Relaxed structures from a DFT study of interstitial O near the interface of HfO2/SiO2 on Si(001)

They can include metastable forms and reference structures, such as a clean host or a free molecule. Learned potentials proposed many of the starting structures, and made any amorphous part.

A periodic cell (H8Hf66O261Si244, charge -2), relaxed in HSE06:
579
Lattice="10.8885 10.8885 0 -10.8885 10.8885 0 1.0762 -0.3654 37.9438" pbc="T T T"
O -2.561 8.109 0.234
O -8.026 13.614 0.176
O 2.865 13.61 0.182
O -2.56 19.003 0.223
Si -1.412 20.151 0.246
Si -1.414 9.257 0.269
Si -6.845 14.735 0.277
Si 4.043 14.733 0.288
Si 2.025 17.946 0.341
Si 1.606 1.723 0.419
Si 2.014 7.045 0.374
Si -6.764 9.401 0.434
Si 4.114 9.387 0.433
Si 1.606 12.609 0.429
Si -3.682 6.967 0.492
Si -3.678 17.86 0.485
Si -1.704 3.567 0.62
Si -3.372 12.674 0.571
Si 7.512 12.676 0.577
Si -1.702 14.455 0.622
Si 0.257 19.029 1.526
Si 0.253 8.138 1.55
Si -8.05 10.944 1.628
Si 2.838 10.938 1.631
Si 3.038 5.454 1.715
Si -5.245 8.189 1.749
Si 5.645 8.187 1.746
Si -2.397 10.898 1.716
Si 8.494 10.897 1.709
Si -5.207 13.664 1.654
Si 5.68 13.663 1.663
Si 3.03 16.351 1.702
Si -2.575 5.379 1.8
Si -2.574 16.271 1.795
Si 0.109 2.755 1.855
Si 0.108 13.644 1.86
Si -1.098 6.787 2.994
Si -9.356 9.526 2.989
Si 1.534 9.526 2.999
Si -3.847 9.567 3.047
Si 7.043 9.568 3.041
Si -6.608 12.268 2.98
Si 4.279 12.264 2.981
Si -1.092 17.681 2.982
Si 1.567 4.154 3.064
Si -6.546 6.796 3.118
Si 4.348 6.796 3.123
Si 1.568 15.048 3.059
Si -1.1 1.286 3.188
Si -3.959 4.103 3.157
Si -1.1 12.175 3.193
Si -3.959 14.993 3.152
Si -2.537 2.702 4.432
Si 0.217 5.482 4.436
Si -7.975 8.185 4.377
Si -2.479 8.158 4.368
Si 2.917 8.184 4.383
Si -5.253 10.911 4.381
Si 5.637 10.91 4.38
Si -7.956 13.626 4.376
Si -2.537 13.592 4.431
Si 2.932 13.627 4.372
Si 0.217 16.374 4.43
Si -2.476 19.047 4.361
Si -5.246 5.463 4.529
Si -10.628 10.827 4.487
Si 0.261 10.829 4.493
Si -5.241 16.35 4.531
Si -1.155 4.085 5.766
Si 4.254 4.08 5.799
Si -3.832 6.83 5.796
Si 1.569 6.841 5.775
Si -6.602 9.538 5.752
Si -1.149 9.491 5.791
Si 4.289 9.539 5.754
Si -3.904 12.248 5.774
Si 6.983 12.248 5.774
Si -9.281 12.253 5.779
Si 1.609 12.257 5.779
Si -1.153 14.977 5.763
Si 4.253 14.966 5.796
Si -3.827 17.72 5.795
Si 1.569 17.729 5.771
Si -1.15 20.38 5.787
Si 0.211 2.72 7.122
Si 2.91 5.47 7.13
Si -5.228 8.185 7.128
Si 5.663 8.187 7.128
Si -2.524 10.881 7.107
Si 8.363 10.881 7.104
Si -5.25 13.613 7.133
Si 0.214 13.612 7.122
Si 5.636 13.613 7.133
Si 2.909 16.356 7.127
Si -2.498 5.442 7.156
Si 0.208 8.153 7.161
Si -7.937 10.899 7.151
Si 2.953 10.903 7.152
Si -2.494 16.332 7.154
Si 0.208 19.04 7.156
Si -1.176 1.356 8.467
Si -3.893 4.077 8.49
Si 1.556 4.109 8.478
Si -6.596 6.804 8.482
Si -1.148 6.801 8.527
Si 4.294 6.81 8.483
Si -9.319 9.523 8.488
Si -3.863 9.541 8.49
Si 1.571 9.528 8.491
Si 7.025 9.545 8.492
Si -1.172 12.246 8.466
Si -6.576 12.261 8.513
Si 4.311 12.264 8.518
Si -3.888 14.966 8.487
Si 1.56 14.998 8.48
Si -1.144 17.689 8.527
Si 2.948 2.777 9.821
Si 5.647 5.442 9.849
Si -7.94 8.175 9.849
Si 0.168 10.867 9.823
Si 11.054 10.862 9.817
Si -2.542 13.59 9.845
Si 8.34 13.588 9.847
Si 2.948 13.669 9.832
Si -5.246 5.439 9.854
Si 0.204 5.434 9.875
Si -2.527 8.171 9.868
Si 2.951 8.182 9.853
Si 8.365 8.174 9.862
Si -5.197 10.904 9.858
Si 5.69 10.908 9.863
Si 0.208 16.322 9.877
Si 1.558 1.373 11.058
Si 1.557 12.268 11.072
Si -1.212 4.078 11.184
Si -3.907 6.811 11.209
Si 1.579 6.816 11.202
Si 6.986 6.817 11.202
Si -6.537 9.527 11.188
Si 4.351 9.537 11.197
Si -1.205 14.965 11.186
Si 1.582 17.703 11.208
Si 4.309 4.099 11.25
Si -1.188 9.533 11.252
Si 9.701 9.532 11.252
Si -3.865 12.239 11.274
Si 7.017 12.242 11.285
Si 4.309 14.989 11.267
Si 0.165 2.644 12.414
Si -7.926 10.968 12.388
Si 2.963 10.98 12.406
Si 0.166 13.537 12.435
Si -2.562 5.455 12.562
Si 2.959 5.509 12.585
Si -5.214 8.173 12.624
Si 0.212 8.165 12.563
Si 5.681 8.176 12.621
Si -5.223 13.612 12.634
Si -2.553 16.352 12.551
Si 2.958 16.401 12.602
Si 0.215 19.055 12.565
Si -2.564 10.842 12.687
Si 8.322 10.838 12.687
Si 5.664 13.613 12.66
Si 1.521 4.037 13.681
Si -9.226 9.599 13.727
Si 1.659 9.597 13.728
Si 1.52 14.935 13.707
Si -1.169 6.809 13.912
Si -6.617 12.2 13.914
Si -1.116 12.201 13.926
Si 4.263 12.212 13.948
Si 9.779 12.201 13.908
Si -1.162 17.698 13.914
Si -6.643 6.92 14.044
Si 4.249 6.912 14.025
Si -3.889 15.014 13.983
Si 6.997 15.012 14.02
Si -3.891 9.47 14.139
Si 7.001 9.467 14.148
Si 2.608 2.516 15.048
Si 0.038 5.172 15.045
Si 0.551 0.173 15.147
Si 2.592 13.42 15.091
Si 0.028 16.064 15.07
Si -2.176 2.957 15.165
Si -7.618 8.779 15.208
Si 3.273 8.761 15.194
Si -5.796 10.401 15.216
Si 5.09 10.392 15.221
Si 0.551 11.053 15.159
Si -2.196 13.86 15.158
Si -5.054 5.763 15.327
Si 5.841 5.751 15.295
Si -2.655 7.834 15.456
Si 8.241 7.823 15.461
O 1.553 1.387 15.568
O -1.056 4.071 15.625
O 1.543 12.273 15.575
O -1.079 14.969 15.627
O 7.049 6.751 15.736
O -3.838 6.759 15.76
H 0.828 5.793 16.127
H 0.787 16.673 16.183
O 3.016 3.338 16.38
O 2.934 14.241 16.442
O -2.801 13.121 16.468
O 8.158 13.071 16.486
O 0.309 21.128 16.541
O 0.338 10.233 16.558
H -5.513 10.831 16.614
H 5.369 10.801 16.626
O 5.109 5.374 16.691
O 2.492 8.615 16.651
O 5.086 16.297 16.726
O 2.49 19.553 16.669
O -1.966 8.1 16.921
O -1.968 18.934 16.936
Si 1.31 9.34 17.527
Si 1.279 20.25 17.529
O 6.446 14.434 17.832
Si 2.552 3.39 17.933
O -0.857 5.92 17.946
O 1.034 3.987 18.049
Si -3.073 13.6 17.996
Si 7.834 13.613 17.981
Si 2.522 14.271 18.014
O -4.453 14.445 17.952
Si 5.277 4.663 18.13
Si 5.286 15.519 18.128
O -0.861 16.788 18.085
Si -1.098 7.505 18.177
O 0.346 8.235 18.198
O 1.025 14.888 18.218
Si -1.102 18.38 18.215
O 0.338 19.12 18.19
O -1.697 3.497 18.444
O -8.254 12.789 18.52
O -1.704 14.339 18.462
O 3.781 4.225 18.602
Si -0.417 4.506 18.63
O 2.607 12.772 18.579
O 3.806 15.069 18.636
O 2.04 10.223 18.662
O -8.942 10.27 18.68
Si -0.458 15.363 18.787
O -3.467 12.317 18.857
O 7.429 12.41 18.944
O -4.965 5.53 19.304
O 5.865 5.635 19.276
Si 2.058 11.599 19.534
Si -8.838 11.665 19.512
O -1.88 7.735 19.592
O -1.89 18.696 19.61
O 0.543 1.279 19.87
O -4.292 10.044 19.923
O 6.63 10.109 19.944
O 0.53 11.981 19.895
O -0.214 4.742 20.194
Si -3.4 11.389 20.169
Si 7.506 11.455 20.236
O -1.815 11.052 20.331
O 9.103 11.168 20.41
O -0.362 15.533 20.361
Si -4.537 5.175 20.834
O -7.958 11.521 20.84
Si -4.572 16.144 20.797
O 2.919 11.483 20.88
Si -0.526 1.049 21.037
Si -0.583 11.812 21.028
O -3.16 15.437 21.025
O -3.1 4.505 21.086
Si -1.679 7.976 21.195
Si -1.713 18.883 21.22
Hf -4.89 8.801 21.317
Hf 5.961 8.842 21.289
O -5.662 15.093 21.406
O -4.533 6.652 21.511
O 6.34 6.729 21.486
O -0.473 8.881 21.544
O -3.815 12.119 21.53
O 5.236 15.053 21.469
O 7.053 12.13 21.617
O -0.539 19.83 21.61
O 3.237 5.808 21.658
O 3.241 16.684 21.689
Hf -1.206 4.479 21.83
O -6.747 8.265 21.826
O -0.905 13.214 21.797
O -0.885 2.43 21.872
O 4.115 8.277 21.856
O -1.6 6.559 22.037
O -3.013 8.548 22.008
O 7.833 8.623 22.016
Hf -1.417 15.197 21.989
O -1.654 17.474 22.046
O 2.814 3.203 22.159
Si 3.857 4.416 22.192
O 1.531 7.695 22.204
O 2.795 14.086 22.196
Si 3.851 15.291 22.24
O 1.556 18.624 22.155
O 0.121 0.301 22.315
Si 3.004 7.227 22.376
O -0.084 11.078 22.383
Si 3.024 18.126 22.372
O -5.34 10.238 22.626
O 5.408 10.296 22.57
Hf -7.767 11.984 22.772
Hf 3.035 11.964 22.805
O 0.362 4.827 23.138
Hf 0.712 20.177 23.103
Hf 0.667 9.246 23.162
O -8.274 10.003 23.23
O 0.239 15.685 23.179
Hf -3.314 6.663 23.331
Hf 7.558 6.794 23.35
O 2.564 9.982 23.252
Hf -4.15 11.812 23.466
Hf 6.54 11.792 23.508
O -6.03 12.812 23.529
O 1.412 12.707 23.601
O 4.831 12.857 23.571
O -2.54 13.561 23.619
O 1.543 1.865 23.689
O 3.816 4.645 23.842
O -4.441 5.041 23.833
O -4.498 16.044 23.756
Hf -0.478 1.585 23.939
O -2.052 4.87 23.936
O 3.791 15.516 23.883
O 3.349 7.252 24.046
O -5.002 7.656 24.049
Hf -0.726 12.338 23.96
O 8.378 12.909 23.993
O -2.125 16.038 24.006
O 3.362 18.154 24.04
O 5.846 7.725 24.056
Hf 4.407 9.262 24.123
Hf 1.711 14.694 24.126
Hf 1.829 3.865 24.161
Hf -6.442 9.272 24.156
O -2.471 11.207 24.483
O 0.56 7.833 24.703
O 10.637 10.663 24.725
Hf -0.463 17.047 24.69
O 0.596 18.813 24.653
Hf -0.47 6.03 24.75
O -2.151 7.407 24.785
O 0.09 10.62 24.79
O -2.153 18.519 24.787
O 6.188 10.233 24.889
Hf 5 6.006 24.975
O -4.886 10.277 25.041
Hf 7.475 14.535 25.028
Hf -3.457 14.723 24.982
Hf 5.023 16.849 24.986
O -7.293 11.29 25.055
O 3.66 11.253 25.07
O 0.089 3.108 25.25
O 0.047 13.885 25.25
O -4.277 12.769 25.409
O 1.341 16.421 25.411
O 1.386 5.502 25.451
O 6.541 12.629 25.506
Hf -6.348 13.133 25.622
Hf 4.494 13.139 25.674
O 2.647 13.908 25.835
O 2.692 3.053 25.857
O 5.549 14.933 25.945
O -5.373 15.007 25.936
Hf 2.153 7.331 26.036
O -7.204 8.827 26.043
O 3.724 8.803 26.025
Hf 2.152 18.257 26.005
O -4.19 6.293 26.337
O 6.725 6.312 26.281
Hf -3.543 10.79 26.341
O 3.754 6.083 26.529
O -1.961 9.559 26.494
O 8.599 9.841 26.528
O 3.731 16.954 26.498
O -1.067 5.985 26.634
O -1.113 16.96 26.571
Hf 6.821 10.711 26.737
Hf -2.526 7.576 26.817
Hf 8.297 7.659 26.767
Hf -0.195 10.442 26.757
Hf 10.533 10.473 26.778
O 1.429 0.817 26.876
O -2.923 3.781 26.924
O 1.359 9.111 26.94
Hf 3.08 10.493 26.949
Hf -7.847 10.572 26.899
O -2.93 14.707 26.915
O 1.269 20.055 26.881
O -0.972 1.5 27.033
O 1.546 11.715 26.992
O -1.002 12.297 27.013
Hf 0.94 2.755 27.136
Hf 0.918 13.632 27.123
O 4.703 11.848 27.336
O -6.386 12.043 27.354
O -4.139 8.96 27.489
O 6.491 8.891 27.556
Hf -4.378 4.982 27.913
Hf -4.384 15.853 27.881
O -3.661 12.04 27.998
O -0.926 18.872 28.009
O 1.932 6.88 28.087
O -0.862 7.846 28.142
O 1.922 17.822 28.057
O -0.496 3.92 28.222
O 7.249 12.075 28.177
O -0.529 14.815 28.163
O 2.241 3.802 28.326
Hf -2.061 13.394 28.314
O 2.232 14.722 28.285
Hf 8.871 13.418 28.374
Hf 3.407 5.473 28.503
O 4.899 14.648 28.514
O -5.988 14.675 28.507
Hf 3.389 16.416 28.482
O -2.862 17.094 28.545
O -2.844 6.161 28.585
Hf -0.934 16.776 28.688
Hf -0.902 5.856 28.806
O -5.672 6.514 28.791
O 5.22 6.478 28.843
O 2.844 9.703 28.91
O -8.132 9.759 28.875
O -0.203 10.311 28.878
O 10.607 10.366 28.867
Hf 0.864 8.487 29.021
Hf 0.826 19.44 28.955
Hf -5.32 12.759 29.081
Hf -5.036 8.49 29.23
Hf 5.593 12.818 29.197
O 0.919 1.892 29.389
Hf 5.768 8.392 29.387
O 0.894 12.811 29.391
O -3.619 14.332 29.371
O 7.291 14.37 29.427
O -5.495 10.56 29.557
O 5.418 10.552 29.672
O -7.148 12.429 29.933
O 3.719 12.434 29.889
O 0.154 17.849 30.089
Hf 2.364 2.988 30.203
O 0.244 6.9 30.192
O -1.672 12.731 30.212
Hf 2.354 13.904 30.164
O -3.497 8.304 30.328
O 9.253 12.773 30.275
O 2.907 5.128 30.392
O 7.384 8.259 30.368
O 2.885 16.033 30.36
Hf -7.269 10.397 30.501
Hf 3.628 10.411 30.55
Hf -0.004 11.387 30.555
Hf 10.89 11.395 30.578
O -1.333 4.65 30.801
O -1.348 15.503 30.773
O 4.459 8.536 30.941
O -6.387 8.562 30.858
O 0.919 9.356 30.916
O 0.89 20.267 30.874
O -5.027 13.369 31.222
O 5.862 13.382 31.257
Hf -2.984 14.113 31.341
Hf 7.935 14.125 31.396
O 1.941 0.859 31.614
O 1.949 11.727 31.612
O 1.085 3.71 31.686
O 1.085 14.594 31.664
Si -3.169 8.447 31.895
Si 7.722 8.426 31.933
Si -0.285 4.505 32.01
O 3.526 14.309 32.041
Si -0.297 15.38 31.977
O 3.526 3.399 32.073
O -3.788 4.921 32.104
Hf 0.279 7.863 32.145
O -3.806 15.804 32.079
Hf 0.276 18.758 32.101
O -1.713 7.879 32.169
O 2.421 18.121 32.204
O -1.709 18.752 32.192
O 2.421 7.223 32.281
O -3.419 9.98 32.326
O 7.473 9.964 32.344
O -0.998 11.006 32.271
O 9.887 11.006 32.29
Hf 2.523 16.098 32.43
Hf 2.537 5.196 32.46
Si -6.043 13.48 32.487
Si 4.825 13.502 32.508
O -3.047 12.627 32.646
O 0.363 16.714 32.599
O 0.361 5.816 32.678
O -4.356 7.604 32.715
O -7.674 9.846 32.683
O 3.225 9.851 32.743
O 7.823 12.611 32.667
O 6.535 7.59 32.755
Hf -6.791 7.975 32.868
Si 8.422 11.149 32.937
Si -2.462 11.16 32.918
O -6.634 12.013 32.891
O 4.234 12.033 32.89
O 4.759 16.857 32.924
O 4.756 5.963 32.962
Hf 4.079 7.967 32.963
Si -8.14 11.365 32.986
Si 2.732 11.367 33.003
O -1.077 3.581 33.119
Si 6.405 5.942 33.084
Si -4.485 5.964 33.077
O -1.051 14.483 33.127
O -5.447 14.183 33.843
O 5.422 14.2 33.858
O 0.309 19.601 33.913
O 0.305 8.72 33.952
O 1.937 0.779 34.319
O 1.918 11.682 34.328
O 2.47 5.215 34.434
O 2.462 16.127 34.399
O -3.688 5.876 34.507
O -2.599 10.972 34.547
O -3.668 16.728 34.501
O 8.281 10.959 34.565
Si -0.881 3.434 34.765
O 3.449 7.634 34.842
Si -0.87 14.332 34.766
O 3.463 18.543 34.764
O 0.642 2.88 35.129
O 0.647 13.781 35.149
O -1.258 4.901 35.325
O -1.605 7.456 35.277
O -2.059 13.398 35.301
O 8.824 13.387 35.306
O -1.236 15.796 35.339
O -1.596 18.342 35.261
Si -0.106 19.028 35.345
O 3.505 2.516 35.36
Si 2.474 6.469 35.44
Si -0.112 8.133 35.374
O 3.5 13.407 35.372
Si -5.761 13.672 35.364
Si 5.12 13.675 35.378
Si 2.497 17.391 35.395
Si 1.975 1.939 35.453
Si -2.398 6.062 35.48
O -4.661 12.464 35.532
O 6.218 12.464 35.528
Si 1.969 12.834 35.468
Si -2.385 16.948 35.476
Si -3.05 12.138 35.561
Si 7.828 12.131 35.569
O 0.993 17.911 35.732
O 0.969 6.995 35.753
O -0.074 9.21 36.629
O -5.447 14.672 36.625
O 5.444 14.67 36.636
O -0.081 20.106 36.603
O 1.887 1.239 36.918
O 2.888 5.899 36.915
O 1.887 12.123 36.928
O 2.925 16.82 36.868
O -3.03 6.006 36.981
O -3.028 16.903 36.973
O -2.728 11.67 37.07
O 8.142 11.671 37.081
H -0.14 3.634 37.241
H -5.035 9.614 37.175
H 5.833 9.596 37.166
H -0.133 14.521 37.246
O -6.777 7.914 37.908
O 4.1 7.895 37.919
